Calculated properties

CdZnNb2S7 (C2, #5), +1.5% biaxial strain in the (001) plane by DFT-PBEsol => hole effective mass (harmonic mean over directions) 0.504 mₑ, energy difference ΔE with respect to the unstrained lattice 1.230 meV per atom, average in-plane normal stress (+ tensile, − compressive) 0.697 GPa
ZrSiC2 (R3m, #160), on the lattice of TiSiC2 by DFT-PBEsol => hole effective mass (harmonic mean over directions) 0.657 mₑ
BaPbSn2O6 (P4/mmm, #123), -2% uniaxial strain along [110] by DFT-PBE (remark: doubtful) => hole effective mass (harmonic mean over directions) 1.450 mₑ
Sb2O2ClBr, ultrathin sheet, +1.2% uniaxial strain in its plane, at right angles to a shortest lattice vector by DFT (LDA) => hole effective mass (harmonic mean over directions) 0.631 mₑ
Sc5InN6 (P2/m, #10) by DFT-PBEsol => hole effective mass (harmonic mean over directions) 0.417 mₑ
InGa2AlO6 (R3, #146), -2.4% biaxial strain in the (0001) plane by DFT-PBEsol (remark: doubtful) => hole effective mass (harmonic mean over directions) 2.511 mₑ
HfSSe (C2/m), +2.25% shear strain between [010] and [001] by optB88-vdW => hole effective mass (harmonic mean over directions) 0.272 mₑ, energy difference ΔE with respect to the unstrained lattice 2.081 meV per atom, σ_shear 1.244 GPa
InGa3Al2N6 (P3m1, #156), -2.25% biaxial strain in the (0001) plane by DFT-PBEsol => hole effective mass (harmonic mean over directions) 0.682 mₑ, energy difference ΔE with respect to the unstrained lattice 15.21 meV per atom, average in-plane normal stress (+ tensile, − compressive) -9.418 GPa
cubic Zr3N4 by GLLB-SC => hole effective mass (harmonic mean over directions) 0.650 mₑ
cassiterite (SnO2) by WC => hole effective mass (harmonic mean over directions) 1.393 mₑ
beta-ZrNCl by DFT (LDA) => hole effective mass (harmonic mean over directions) 0.874 mₑ
MgCdZn2O4 (P3m1, #156), +2% uniaxial strain along [11-20] by DFT (LDA) => hole effective mass (harmonic mean over directions) 0.595 mₑ
Sc2O3 (R3m, #160), +1.2% uniaxial strain along [11-20] by DFT-PBEsol => hole effective mass (harmonic mean over directions) 0.962 mₑ, energy difference ΔE with respect to the unstrained lattice 0.687 meV per atom, uniaxial stress (tension positive) 1.588 GPa
Na2ZnSiO4 (Pc, #7) by DFT (r2SCAN) (remark: doubtful) => hole effective mass (harmonic mean over directions) 3.261 mₑ
ordered Mg0.5Zn0.5Se (P-4m2, #115), +1% biaxial strain in the (100) plane by LAK => hole effective mass (harmonic mean over directions) 0.451 mₑ, energy difference ΔE with respect to the unstrained lattice 1.783 meV per atom, average in-plane normal stress (+ tensile, − compressive) 1.111 GPa
cubic BaTiO3 by DFT-PBE (remark: doubtful) => hole effective mass (harmonic mean over directions) 1.146 mₑ
AlB3N4 (Imm2), at 1.5 GPa by GFN1-xTB (tight binding) (remark: doubtful) => hole effective mass (harmonic mean over directions) 1.330 mₑ
H2TaNbO6 (C2/c, #15) by PW91 => hole effective mass (harmonic mean over directions) 1.855 mₑ
lanarkite (Pb2SO5), -3% uniaxial strain along [010] by DFT-PBE (remark: doubtful) => hole effective mass (harmonic mean over directions) 2.160 mₑ
CsLuS2O8 (C2/m, #12), +1.5% biaxial strain in the (100) plane by DFT (r2SCAN) (remark: doubtful) => hole effective mass (harmonic mean over directions) 3.711 mₑ
Ga5C3N (P63mc, #186), on the lattice of Al5C3N by DFT-PBE => hole effective mass (harmonic mean over directions) 0.436 mₑ
In8Te4Se3S, sheet by GLLB-SC => hole effective mass (harmonic mean over directions) 0.234 mₑ
Pb2BiTaO6 (I4/m, #87) by DFT-PBEsol => hole effective mass (harmonic mean over directions) 0.466 mₑ
ScGaO3 (R32), at 16 GPa by DFT-PBE (remark: doubtful) => hole effective mass (harmonic mean over directions) 2.485 mₑ
Ba6SiGeO10 (I-42m, #121) by DFT-PBEsol (remark: doubtful) => hole effective mass (harmonic mean over directions) 1.136 mₑ
B6N5Sb (R32, #155) by rVV10 => hole effective mass (harmonic mean over directions) 0.334 mₑ
21R-SiC, +1.5% biaxial strain in the (11-20) plane, other dimensions held by GFN1-xTB (tight binding) => hole effective mass (harmonic mean over directions) 0.962 mₑ, energy difference ΔE with respect to the unstrained lattice 7.803 meV per atom, average in-plane normal stress (+ tensile, − compressive) 7.168 GPa; vs observed: unstrained SiC (phase not stated): hole mass 1 m_e (mean value)
CsBaClI2 (Pmmm) by RPBE+D3 (remark: doubtful) => hole effective mass (harmonic mean over directions) 0.758 mₑ
ordered SnS1.25Se0.75 (R3m, #160), -0.8% biaxial strain in the (0001) plane by DFT-PBE (remark: doubtful) => hole effective mass (harmonic mean over directions) 1.044 mₑ
CrO3 (Ama2, #40) by DFT (LDA) (remark: doubtful) => hole effective mass (harmonic mean over directions) 2.440 mₑ
AlScHf2O7 (C2, #5) by RPBE (remark: doubtful) => hole effective mass (harmonic mean over directions) 2.529 mₑ
LaY3O6 (P3m1, #156) by DFT-PBE => hole effective mass (harmonic mean over directions) 1.108 mₑ